| Compound | Space group | Functional | Remark | net magnetization [Bohr magnetons per atom] |
|---|---|---|---|---|
| Ba2OsAlO6 | Fm-3m | LAK | not the ground state; doubtful: a missing or small moment may come from starting with too little spin, or none | 0.0 |